First-principles data

TASK predicts that an O vacancy near the interface of SiO2 on Si3N4 (4.1 Å into the amorphous SiO2 from interface 2, at a site bonded to 2 Si) (remark: one site in one model; shallow levels aren't counted; includes a wider rearrangement of the stack) has an energetically favored charge state with the Fermi level at the top of the valence band of amorphous Si$_3$N$_4$ of 2 e and an equilibrium defect charge in the n-type limit, E$_F$ = E$_C$ of amorphous Si$_3$N$_4$ of -2 e.